Calculated properties

reaction Ru(C2H5)Cp(CO)2* + O* → Ru(cyclo[CCHCHCHCH])(C2H5)(CO)2* + OH* on Ru(10-15) precovered with 5.9 O per nm², 1.69 nm² cell by r2SCAN+rVV10//rev-vdW-DF2 (remark: the same calculation in rev-vdW-DF2 missed its lab check on clean surfaces' barriers; the barrier may be far too high, as the path may not begin at the reactant's lowest pose; the layer rearranges into a higher form than its reference, and a lower one may exist; the search may have missed a lower arrangement of the layer; the clean surface's cell may differ in width) -> change in apparent activation energy relative to the clean surface, both measured from the gas phase 2.51 eV
Al(CH<sub>3</sub>)<sub>3</sub>(a) → Al(CH<sub>3</sub>)<sub>2</sub>(a) + CH<sub>3</sub>(a) on Mo(321) precovered with 3.6 × 10¹⁴ N(CH<sub>3</sub>)<sub>2</sub>/cm², 1.11 nm² cell by r2SCAN+rVV10//rev-vdW-DF2 (remark: the same calculation in rev-vdW-DF2 missed its lab check on clean surfaces' barriers; the layer rearranges into a higher form than its reference, and a lower one may exist; the clean surface's value is doubtful) -> change in apparent activation energy relative to the clean surface, both measured from the gas phase 1.87 eV